| Compound | Case | Functional | Remark | Result |
|---|---|---|---|---|
| amorphous SiO2 of ordinary density, built by bond switching | one He atom, at one cell's bottleneck, in a ring of 7 Si and 7 O atoms, centred 2.44 Å from the nearest atom of the undisturbed glass, closest contact He to O 2.47 Å | rev-vdW-DF2 on r2SCAN+rVV10 geometries | the same calculation in r2SCAN+rVV10 missed its lab check on average over such films; the glass is a bond-switching model | activation energy of permeability (peak of the lowest-barrier path across the glass, gas-phase reference) 0.11 eV; overall diffusion barrier along the optimal minimum-energy path (MEP) through the glass, referenced to the lowest-energy site 0.17 eV |
| a-SiCN:H (39 at.% H, Si36N22C28H54) | one Ne atom, in the limiting constriction of one cell, whose centre lies 2 Å from the nearest atom of the undistorted network, shortest contact 2.13 Å for Ne···H | r2SCAN+rVV10 | not checked against measurements; the glass is a bond-switching model | activation energy of permeability (peak of the lowest-barrier path across the glass, gas-phase reference) 0.07 eV; overall diffusion barrier along the optimal minimum-energy path (MEP) through the glass, referenced to the lowest-energy site 0.19 eV; ZPVE contribution to the permeation energy barrier 0.02 eV |
| a-SiCN:H (21 at.% H, Si46N32C26H28) | one CH4 molecule | PBE0-D3(BJ) on r2SCAN+rVV10 geometries | not checked against measurements; the glass is a bond-switching model; for the intact gas, which may also react with the glass | median permeation barrier over 5 cells (highest point on the lowest-barrier path through the glass, relative to the free gas) 2.63 eV |
| porous organosilicate glass (SiCOH) with a CH3:Si ratio of 2:3 (Si27C18O45H54 model) | one Xe atom, in the limiting constriction of one cell, whose centre lies 2.39 Å from the nearest atom of the undistorted network, shortest contact 3.01 Å for Xe···H | r2SCAN+rVV10 | not checked against measurements; the glass is a bond-switching model; the gas only turns or shifts at the saddle; one of the path's saddles is unconfirmed, so the barrier may be too low; the top is approximate, as no saddle converged | activation energy of permeability (peak of the lowest-barrier path across the glass, gas-phase reference) -0.04 eV; overall diffusion barrier along the optimal minimum-energy path (MEP) through the glass, referenced to the lowest-energy site 0.22 eV; ZPVE contribution to the permeation energy barrier 0.01 eV |
| Nb2O5 (amorphous) | one H2 molecule, at one supercell's bottleneck, ringed by 5 Nb and 5 O atoms and centred 1.75 Å from the nearest atom of the empty host, with a closest H–O contact of 2.12 Å | r2SCAN on r2SCAN+rVV10 geometries | not checked against measurements; a learned potential made the glass | activation energy of permeability (peak of the lowest-barrier path across the glass, gas-phase reference) 1.11 eV; overall diffusion barrier along the optimal minimum-energy path (MEP) through the glass, referenced to the lowest-energy site 1.12 eV |
| fluorosilicate glass (SiOF) with 7% F (modelled as Si36F8O68) | one Ne atom, at one cell's bottleneck, in a ring of 11 Si and 11 O atoms, centred 2.17 Å from the nearest atom of the undisturbed glass, closest contact Ne to O 2.53 Å | r2SCAN on r2SCAN+rVV10 geometries | not checked against measurements; the glass is a bond-switching model | activation energy of permeability (peak of the lowest-barrier path across the glass, gas-phase reference) 0.26 eV; overall diffusion barrier along the optimal minimum-energy path (MEP) through the glass, referenced to the lowest-energy site 0.33 eV |
| amorphous SiOCN with 11% H (modelled as Si40O40N18C10H14) | one NH3 molecule, at one cell's bottleneck, in a ring of 7 Si, 2 N and 5 O atoms, centred 1.31 Å from the nearest atom of the undisturbed glass, closest contact H to O 1.53 Å | r2SCAN+rVV10 | not checked against measurements; the glass is a bond-switching model | activation energy of permeability (peak of the lowest-barrier path across the glass, gas-phase reference) 0.99 eV; overall diffusion barrier along the optimal minimum-energy path (MEP) through the glass, referenced to the lowest-energy site 1.79 eV; ZPVE contribution to the permeation energy barrier 0.18 eV |
| Al2O3 (amorphous) | one N2 molecule, in the limiting constriction of one cell, whose centre lies 1.42 Å from the nearest atom of the undistorted network, shortest contact 1.99 Å for N···Al | rev-vdW-DF2 on r2SCAN+rVV10 geometries | not checked against measurements; a learned potential made the glass; bonds of the glass change; for the intact gas, which may also react with the glass; one of the path's saddles is unconfirmed, so the barrier may be too low; a lower path may be missing | activation energy of permeability (peak of the lowest-barrier path across the glass, gas-phase reference) 4.50 eV; overall diffusion barrier along the optimal minimum-energy path (MEP) through the glass, referenced to the lowest-energy site 3.08 eV |
| phosphorus-doped oxide (PSG) with 1 P per 8 Si (Si32P4O74 cell) | one NO molecule, at the bottleneck of one simulation cell, within a ring of 9 Si, 1 P and 10 O, centered 2.04 Å from the nearest atom of the unperturbed glass, shortest contact N···O 2.55 Å | PBE0-D3(BJ) on r2SCAN+rVV10 geometries | not checked against measurements; the glass is a bond-switching model; the search can miss sites where the gas takes an electron or reacts | activation energy of permeability (peak of the lowest-barrier path across the glass, gas-phase reference) 0.66 eV; overall diffusion barrier along the optimal minimum-energy path (MEP) through the glass, referenced to the lowest-energy site 0.90 eV |
| amorphous Si4O5N2 | one CH4 molecule, at one cell's bottleneck, in a ring of 6 Si, 1 N and 5 O atoms, centred 2.07 Å from the nearest atom of the undisturbed glass, closest contact H to O 1.82 Å | r2SCAN+rVV10 | not checked against measurements; a learned potential made the glass | activation energy of permeability (peak of the lowest-barrier path across the glass, gas-phase reference) 3.33 eV; overall diffusion barrier along the optimal minimum-energy path (MEP) through the glass, referenced to the lowest-energy site 3.34 eV; ZPVE contribution to the permeation energy barrier 0.19 eV |
| SiO2 (amorphous, Si:OH = 6:1, model formula Si36O75H6) | one H2 molecule, at one supercell's bottleneck, ringed by 12 Si and 12 O atoms and centred 2.43 Å from the nearest atom of the empty host, with a closest H–O contact of 2.40 Å | rev-vdW-DF2 on r2SCAN+rVV10 geometries | not checked against measurements; the glass is a bond-switching model | activation energy of permeability (peak of the lowest-barrier path across the glass, gas-phase reference) 0.11 eV; overall diffusion barrier along the optimal minimum-energy path (MEP) through the glass, referenced to the lowest-energy site 0.25 eV |
| borophosphosilicate glass with three B and two P to 14 Si (modelled as Si28B6P4O75) | one CH4 molecule | rev-vdW-DF2 on r2SCAN+rVV10 geometries | not checked against measurements; the glass is a bond-switching model; in some cells counted from a lower form of the glass, or the gas only turns or shifts at the saddle | median permeation barrier over 5 cells (highest point on the lowest-barrier path through the glass, relative to the free gas) 1.35 eV; overall diffusion barrier along the optimal minimum-energy path (MEP) through the glass, referenced to the lowest-energy site (5-cell median) 1.55 eV |
| borosilicate glass with four B to 15 Si (modelled as Si30B8O72) | one H2 molecule, at one cell's bottleneck, in a ring of 6 Si, 2 B and 8 O atoms, centred 2.05 Å from the nearest atom of the undisturbed glass, closest contact H to O 2.11 Å | rev-vdW-DF2 on r2SCAN+rVV10 geometries | not checked against measurements; the glass is a bond-switching model | activation energy of permeability (peak of the lowest-barrier path across the glass, gas-phase reference) 0.45 eV; overall diffusion barrier along the optimal minimum-energy path (MEP) through the glass, referenced to the lowest-energy site 0.60 eV |
| hydrogenated amorphous silicon, with 10% H (modelled as H12Si108) | one triplet O2 molecule | rev-vdW-DF2 on r2SCAN+rVV10 geometries | not checked against measurements; a learned potential made the glass; the search can miss sites where the gas takes an electron or reacts; for the intact gas, which may also react with the glass; may be too low, as a cell with no path isn't counted; in some cells the gas reacts beyond the saddle, or another electronic state may be lower | barrier to permeation (highest point of the easiest path through the glass, relative to the free gas, median from one cell) 1.07 eV; barrier to diffusion (highest point of the easiest path through the glass, relative to the lowest site, median from one cell) 1.16 eV |
| amorphous Ta2O5 | one H2 molecule, at one cell's bottleneck, in a ring of 5 Ta and 5 O atoms, centred 1.83 Å from the nearest atom of the undisturbed glass, closest contact H to O 2.14 Å | PBE0-D3(BJ) on r2SCAN+rVV10 geometries | not checked against measurements; a learned potential made the glass | activation energy of permeability (peak of the lowest-barrier path across the glass, gas-phase reference) 0.24 eV; overall diffusion barrier along the optimal minimum-energy path (MEP) through the glass, referenced to the lowest-energy site 0.41 eV |
| InGaZnO4 (amorphous) | one H2 molecule | r2SCAN+rVV10 | not checked against measurements; a learned potential made the glass; for the intact gas, which may also react with the glass; in some cells a lower path may be missing, or the gas reacts beyond the saddle | median permeation barrier over 5 cells (highest point on the lowest-barrier path through the glass, relative to the free gas) 1.73 eV; permeation barrier including zero-point energy, from the gas phase to the top of the easiest path through the glass (median over 5 cells) 1.91 eV |